the gas-phase reaction MoOBr4 → MoOBr3 + Br was studied in PBE0-D3(BJ) (remark: not checked against measurements), where its heat of reaction, ΔH, at 298 K equals 133.9 kJ mol⁻¹ and its ΔS_rxn (298 K, 1 bar) equals 155 J/(mol K). gaseous PtOBr2⁺ (doublet, cation of: dibromooxoplatinum) was studied in ωB97X-D3(BJ), where its Hirshfeld charge on Pt equals 0.68 e, its Hirshfeld charge on O equals -0.04 e, its Hirshfeld charge on each Br atom equals 0.18 e, its Pt Hirshfeld spin population equals 0.36, its O Hirshfeld spin population equals 0.70 and its unpaired spin population on each bromine from Hirshfeld analysis equals -0.03. A Cl atom (in CH4Cl2HfN; bonded to Hf; one of 2 alike) of the adsorbed product of the step O-HfCl3* + MeNH2 → O-HfCl2(NHMe)* + HCl (earlier: HfCl4 binds at O-H and loses Cl as HCl) on α-cristobalite SiO2(101) with 4.9 single silanols per nm² (coverage 0.61 per nm²) was studied in HSE06 ΔSCF on r²SCAN+rVV10 geometries (remark: not checked against measurements; the product may have lower forms), where its Cl 2p3/2 XPS chemical shift referenced to the Cl atom bonded to Hf in the free HfCl4 molecule equals -1.41 eV. An ordered monolayer of the sulfonic acid C12H26O3S (R-SO3H → RSO3* + H*, R = dodecyl, H* on a surface anion) on adsorbate-free monoclinic ZrO2(-111) surface was studied in optB88-vdW on rev-vdW-DF2 geometries (remark: this kind of calculation missed its lab check), where its coverage Γ with the lowest energy per adsorbed molecule (2.25 or 4.51) equals 2.25 molecules/nm². Within DD-RSH-CAM, interstitial Na in zinc-blende AlP (F-43m) is found to have a closest sodium–aluminum distance, charge state +1 of 2.56 Å. Within r²SCAN molecular dynamics, the recoil ejection of SiCl from the surface of H-passivated Si(111) (one H per top-layer Si) after substitution of Cl for H at 2.6 nm⁻² (single trajectory, recoil energy 9.603 eV, whole SiCl group kicked along the outward surface normal, 3 Si–Si bonds to the surface, group's Si atom 2.08 Å below the topmost atom, 1.15 nm² cell, 0 K) is found to have a net potential-energy increase ΔEp after 9.69 fs of 0.90 eV, a net potential-energy increase ΔEp after 20.19 fs of 2.76 eV, a net potential-energy increase ΔEp after 33.98 fs of 4.83 eV, a net potential-energy increase ΔEp after 49.37 fs of 6.14 eV, a net potential-energy increase ΔEp after 69.17 fs of 7.21 eV and a net potential-energy increase ΔEp after 93.37 fs of 7.64 eV. the cyclo-C(CHCH2)CHCHCHCHCH adsorption structure on Ru(10-15) was studied in detailed balance with unit sticking on optB88-vdW//rev-vdW-DF2 (remark: the same calculation in rev-vdW-DF2 missed its lab check on binding energies), where its log10 of the rate constant for desorption in s⁻¹ at 200 °C equals -19.9, its log10 of the rate constant for desorption in s⁻¹ at 300 °C equals -13.1 and its log10 of the rate constant for desorption in s⁻¹ at 400 °C equals -8.3. Within r²SCAN + Boltzmann transport with a constant mean free path, HfMo2 (P63/mmc) (r2SCAN structure) (remark: this method missed its lab check; the bands' parts of the mean Hall coefficient nearly cancel, so unequal scattering could change even its sign) is found to have an initial slope dρ_H/dB of the ordinary Hall resistivity for B ∥ a at 295 K (negative if electron-like) of -2.13 ×10⁻¹⁰ m³/C, a low-field ordinary RH (295 K, H ∥ c) of 5.44 ×10⁻¹⁰ m³/C and a 295 K ordinary Hall coeff. (low field, avg. over directions, − for electrons, + for holes) of 0.389 ×10⁻¹⁰ m³/C. Within HSE06, an oxygen–silicon divacancy (VO–VSi) in sinoite (disilicon dinitride oxide) (charge -1, spin 1/2, about C1 symmetry, nucleus: Si with 3 N at 1.63 to 1.78 Å and 1 O at 1.67 Å, 4.45 Å from the atom with the most spin) (remark: the isotropic part lacks core polarization) is found to have a ²⁹Si A-tensor principal component of least magnitude of -7.68 MHz, an intermediate-magnitude principal value of the ²⁹Si hyperfine tensor of -7.79 MHz and a silicon-29 hyperfine interaction along the principal axis of strongest coupling of -11.3 MHz. fcc Ir(111) under a thin melt-quenched Ta layer (layer of 26 atoms per nm², mean of 2 samples, 102 Å² surface cell) was studied in LAK + Boltzmann transport (remark: the same calculation in r2SCAN missed its lab check; a learned potential made the layer; so thin a layer can crystallize, which makes the result depend on the cell), where its diffuse scattering fraction 1 - p (0 for specular scattering) equals 0.721 and its slope of film resistivity versus inverse thickness per surface, thick-film limit equals 4.27 μΩ cm nm. the Σ99 (771)[1-10] symmetric tilt grain boundary in diamond-cubic C was studied in r²SCAN (remark: a lower structure may exist), where its distance from the centre of the largest interstitial void to the nearest atomic nucleus equals 1.81 Å. Within r²SCAN+rVV10, one Ta adatom on free-standing monolayer 1H-MoS2 with a pore made by emptying the three S columns around one ring (at its adsorption site) (remark: this method missed its lab check) is found to have a magnitude of z relative to the sheet midplane of 1.53 Å. Within LDA, rutile-type TiO2 with 2 substitutional Al on the Ti sublattice and 1 vacancy on the O sublattice per 16-formula-unit cell (lowest-energy arrangement considered, +1% biaxial epitaxial strain, (110) film, space group Cm, ideal rutile axes ordered a ≤ b, single-domain state at 0 K with strain held fixed) (remark: the same calculation in r2SCAN+rVV10 missed its lab check; the rutile cell can't hold a distortion that may lower it; for one orientation of the dopants; the cell is polar, so this may be a frozen ferroelectric's response; undoped rutile TiO2 comes out much too soft) is found to have an average static dielectric constant of 124, a through-thickness static relative permittivity of 65.0, a static k-value in the a direction of 85.5, a b-axis static dielectric constant of 85.5 and a static permittivity parallel to the c axis of 202. Within PBE0-D3(BJ) on r²SCAN+rVV10 geometries, the reaction Si-N + HBr → Si-Br + H-N of one molecule with one Si-N bond in hydrogenated amorphous silicon carbonitride (SiCN:H) with 39% H (modelled as Si36N22C28H54) (at one 1.76 Å bond picked as typical, with the attacked Si bonded to 1 H, 1 N and 2 C, and the leaving N to 3 Si at angles of 106° and 117° to the bond) (remark: the glass is a bond-switching model) is found to have a calculated electronic gap of the cell at k = 0 before the gas molecule enters of 5.49 eV, a calculated zone-centre energy gap of the cell before the neighbouring molecule reacts of 5.47 eV and a calculated Eg(Γ) of the product cell of 5.58 eV. Within r²SCAN on r²SCAN+rVV10 geometries, a free-standing (-111) film of 6 cation layers cut from monoclinic (P21/c) ZrO2 (bare, doped with 2 La for Zr and 1 O vacancy per 44 Å² cell, dopants in the second cation layer) (remark: not checked against measurements) is found to have a La dissolution energy from hexagonal-phase La2O3, with monoclinic ZrO2 as by-product of 0.681 eV per La and a doping-induced change in the vacuum level difference (dopant-side surface minus opposite surface) of -0.73 eV. Within HSE06, Pt replacing Zn (PtZn) in indium gallium zinc oxide (No. 160) is found to have a closest platinum–oxygen distance, charge state 0 of 2.02 Å and an off-centre displacement of the Pt atom at charge 0 of 0.50 Å. the Ni(111) surface carrying 14.4 adsorbed chlorine atoms per nm², with no termination before adsorption (in-plane supercell area: 0.62 nm2) was studied in r²SCAN+rVV10 (remark: a rebuilt layer, which a real surface needn't reach; from a provisional projection; its electronic state is in doubt), where its pre-modification mean ICOHP of intact back bonds to Ni for lifted surface Ni coordinated by 5 added Cl equals -1.15 eV and its mean ICOHP of the surviving back bonds to nickel after modification, for a lifted surface nickel atom bonded to 5 of the added chlorine atoms equals -0.19 eV. amorphous solid OsSi (quenched from the melt) was studied in PBEsol (remark: not fully relaxed; a learned potential made the glass), where its shortest Os–Os distance equals 2.37 Å, its shortest d(Os–Si) equals 2.27 Å and its shortest Si–Si distance equals 2.35 Å. Within RPBE on r²SCAN geometries, Al vacancy at the (112) antiphase boundary in nickel monoaluminide (No. 221) (displacement vector 1/2[11-1]) (remark: not checked against measurements; may be too low, as whole planes slid) is found to have a segregation energy at the site closest to the fault plane (negative = bound) of -0.778 eV. the gas-phase dissociative electron attachment e⁻ + SiI(OMe)2 → SiI(OMe) + OCH3⁻ was studied in CCSD(T)//ωB97X-D3(BJ) (remark: not checked against measurements), where its minimum energy thermochemically required for the reaction at 0 K equals 1.42 eV. Within r²SCAN+rVV10, a shorted capacitor of wurtzite Al0.67Sc0.33N (0001) between Nb-ended NbN(111) electrodes (8 cation planes thick, ordered alloy with zigzag chains of the rarer cation, rock-salt NbN strained to fit the film, abrupt single-domain model, at the interface that the polarization points toward) (remark: not checked against measurements; the electrode is strained by up to 5.0%) is found to have a d(outermost film cations–first electrode plane) of 2.26 Å, an out-of-plane buckling of the electrode's atomic layer adjacent to the film of 0.33 Å, a Q_Bader/A of the electrode's nearer half of 1.29 e/nm², an avg. Bader charge, outermost film N of -2.23 e and a maximum N–cation rumpling at the film's termination (positive for N outward) of -0.33 Å. one Sn atom on free-standing pristine monolayer InSe was studied in rev-vdW-DF2 on r²SCAN+rVV10 geometries (remark: the same calculation in r2SCAN+rVV10 missed its lab check), where its adsorption energy at the most stable site, relative to the isolated atom (positive = bound) equals 1.51 eV and its energy at the penetration transition state, referenced to the free atom equals 0.10 eV. a (111)-oriented rock-salt MgO/BeO superlattice (alternating layers 3 and 1 cation planes thick, mechanically free) was studied in LDA (remark: not checked against measurements; the rock-salt cell is probably only metastable), where its total energy referenced to 0.75 NaCl-type MgO plus 0.25 wurtzite-type BeO equals 268.4 meV per formula unit. Within r²SCAN+rVV10, the 180° domain wall on the (31-40) plane in wurtzite ZnO (IDB* inversion domain boundary, kinks every 3½ unit cells, wall step by motion of these kinks, biaxial strain of -3% normal to the c axis) (remark: not checked against measurements) is found to have a domain wall energy density of 249.3 mJ/m², an areal energy barrier for rigid domain-wall motion by one step of 98.3 mJ/m², a field needed to eliminate the energy barrier to moving the whole wall at 0 K of 23 MV/cm and a polarization change across the domain wall of 198.0 μC cm⁻². Within r²SCAN+rVV10, cation-codoped polar orthorhombic HfO2 containing Ga (12.5% of cation sites) and Ta (12.5% of cation sites) (fully relaxed at zero stress, one Hf24Ga4Ta4O64 special quasirandom structure, uniform switching path that exchanges the polar and spacer layers) (remark: not checked against measurements) is found to have a transition-state energy for polarization switching, relative to the initial polar state of 29.9 meV per formula unit, an energy difference between the reversed and initial states at fixed dopant positions of 12.6 meV per formula unit and a spontaneous polarization Ps (half the switched charge along c) of 44.2 μC cm⁻². Within PBEsol, the Lu vacancy on Al/Lu-terminated C15 Al2Lu(110) (ideal cut, lowest-energy termination) (remark: not checked against measurements; this ideal face wouldn't be stable in equilibrium) is found to have a 300 °C effective formation energy referred to the bulk crystal at stoichiometry of 0.54 eV. Within r²SCAN, an unsupported (001) film with a thickness of 0.78 nm, made of molybdenum disilicide (No. 139) (slab of 6 atomic layers cleaved to leave Si 1.29 Å above the underlying Mo plane on each face, upper face carrying an ordered array of 9.7 O adatoms per nm²) (remark: partly reconstructed from the ideal cut) is found to have an electronic density of states D(EF) per atom of the conducting material of 0.309 states/(eV atom). Within r²SCAN ΔSCF, an O atom (of a hydroxyl; neighbours In at 2.17 Å (which has 6 O), In at 2.28 Å (6 O), In at 2.46 Å (4 O); H at 1.051 Å; 1.05 Å from the defect) at interstitial H (charge -1; as a hydroxyl; nearest metals Zn at 2.4 Å, Zn at 2.5 Å, In at 2.6 Å, In at 2.6 Å and In at 2.7 Å) in amorphous multicomponent oxide with In, Ga and Zn cations in a mole ratio of 2:1:3 (remark: a learned potential made the glass; metals trap two of the electrons, and in HSE06 such forms are almost never as stable as charge +1; includes a lasting rearrangement of the glass; without the cell's charged background, about 0.2 eV higher per unit of positive charge) is found to have an O 1s BE shift vs. mean O BE of the defect-free film of 0.41 eV. Within r²SCAN, an O vacancy near the interface of SiO2 on Si0.75Ge0.25(110) strained to Si (site with bonds to 2 Si in the amorphous SiO2 layer, 0.9 Å from interface 2, EF at the top of the Si0.75Ge0.25 valence band, with respect to O2 molecules) (remark: one site in one model; not checked against measurements) is found to have an E_f (q = 0) of 5.22 eV. Within transition-state theory on r²SCAN+rVV10, the reaction N-H* + SiMe2Cl2 → N-SiMe2Cl* + HCl (SiMe2Cl2 = dichlorodimethylsilane) on amorphous Si3N4 with surface densities of 4.3 NH2 and 4.3 NH per nm² (supercell area 1.16 nm², p_gas = 10 Pa) (remark: this method missed its lab check on sticking probabilities; its edge-sharing tetrahedra may be unusually reactive; one patch of a glass that a learned potential made; the slab has a lower form) is found to have an Arrhenius activation energy for reaction from the adsorbed state (250 °C) of 0.61 eV, a log10 A (s⁻¹), reaction from the adsorbed state, 250 °C of 12.4, a log10 of the rate constant from the adsorbed state in s⁻¹ at 250 °C of 6.6 and a lg of the reactive collision probability at the surface at 250 °C of -6.4. Within HSE06 on r²SCAN geometries, an O atom (bonded to 3 Ga; 2.93 Å from the defect) at interstitial H (charge +1; as a hydroxyl; nearest metals Ga at 2.4 Å, In at 2.6 Å, In at 2.7 Å, In at 2.9 Å and In at 3.0 Å) in amorphous multicomponent oxide with In, Ga and Zn cations in a mole ratio of 1:2:1 (remark: such values missed their lab check; a learned potential made the glass) is found to have a ¹⁷O quadrupole coupling constant (C_Q) of 5.77 MHz. gaseous RhH3 (name: rhodium trihydride) was studied in CCSD(T)//ωB97X-D3(BJ) (remark: not checked against measurements), where its vertical ionization potential equals 9.44 eV, its adiabatic ionization potential with rearrangement of the cation equals 8.60 eV, its vertical electron affinity (VEA) equals 0.18 eV, its EA_ad equals 0.40 eV and its first VDE of the corresponding monoanion equals 2.80 eV.